Crystal  Case  Functional  Remark  E_em for electron capture at q = -2 (vertical, if radiative) [eV]  Vertical defect-to-conduction-band transition energy, initial charge -3 [eV]  Vertical emission energy for recombination of a valence band hole with the defect in charge state -3 [eV]  Franck-Condon photoionization energy for hole release from charge -2 [eV]
4H-SiC  B_C–V_Si complex, on the hexagonal site of C and the quasi-cubic site of Si, net spin 1 μB at charge -2 and 0 μB at charge -3  DFT-HSE06  the same atoms are lower as another defect; such energies were too low in their lab check  0.16  0.81  2.33  2.98